[DFT (r2SCAN)] Na2Cu2PuS4 (C2/m): hole mass (along b) = 0.59 m_e, hole mass (at 20° from [10−1]) = 10 m_e, hole mass (at 18° from [101]) = 22 m_e
[DFT (r2SCAN)] YNiIn5 (No. 123): unscreened plasma energy of free electrons = 5.35 eV, least unscreened plasma energy over polarisations = 4.31 eV, lowest plasmon = 12.35 eV, plasmonic quality −ε1/ε2 at 633 nm = 0.14, sunlight absorbed by an opaque piece = 35 %, daylight through a 10 nm film = 15 %
[DFT (r2SCAN)] NaVIO6 (No. 149): nearest neighbours (I–O) = 1.90 Å, nearest neighbours (V–O) = 1.93 Å, nearest neighbours (Na–O) = 2.47 Å
[hybrid DFT (HSE06)] RuC4O4F6 (No. 2): sizes of the largest moments within atomic spheres (Ru) = 0.76 μB
[r2SCAN+rVV10] C6H20N2O8P2 (No. 14): mean Bader basin volume (C) = 7.7 Å³, mean Bader basin volume (H) = 4.1 Å³, mean Bader basin volume (P) = 2.9 Å³, mean Bader basin volume (O) = 17.4 Å³, mean Bader basin volume (N) = 13.3 Å³
[DFT (r2SCAN)] ZnAlCrS4 (No. 74): elastic constant (C11) = 171 GPa, elastic constant (C12) = 42.1 GPa, elastic constant (C13) = 71.9 GPa, elastic constant (C22) = 171 GPa, elastic constant (C23) = 72.1 GPa, elastic constant (C33) = 142 GPa
[r2SCAN+U] MnWO4 (No. 14): electron effective mass = 0.59 electron masses
[DFT (r2SCAN)] MgGa2TeO6 (No. 15): volume = 12.0 Å³ per atom
[DFT (r2SCAN)] Zr2CP (No. 166): permittivity at 633 nm (ε1) = 12, permittivity at 633 nm (ε2) = 15
[r2SCAN+rVV10] RuV2Te6 (No. 15): magnetic moment = 0.00 μB per atom
[DFT (r2SCAN)] ScPd5Zn4 (No. 123): plasma frequency = 5.42 eV, rms Fermi velocity = 7.66 ×10⁵ m/s, resistivity times mean free path = 13.3 ×10⁻¹⁶ Ω m², lowest plasma frequency = 3.69 eV, highest plasma frequency = 6.10 eV, resistivity times mean free path along best axis = 10.7 ×10⁻¹⁶ Ω m²
[DFT (r2SCAN)] SrAu2Al3 (C2/m): resistivity times mean free path along worst axis = 26.4 ×10⁻¹⁶ Ω m²
[r2SCAN+rVV10 shifted to the HSE06 gap] ordered Rb0.5Na0.5BCl4 (No. 166): refractive index at long wavelengths = 1.67, electronic permittivity = 2.79, refractive index at 589 nm = 1.69, birefringence at long wavelengths = 0.002, birefringence at 589 nm = 0.002, Abbe number = 56
[DFT (r2SCAN)] Zr2P (No. 65): states at the Fermi level per eV per atom of its element (Zr 4d) = 0.87, states at the Fermi level per eV per atom of its element (P 3p) = 0.093
[DFT (r2SCAN)] Li4ZnTeO6 (C2): nearest neighbours (Te–O) = 1.93 Å, nearest neighbours (Li–O) = 2.08 Å, nearest neighbours (Zn–O) = 2.08 Å
[hybrid DFT (HSE06)] NaAgCdS2 (P3m1): computed band gap = 0.94 eV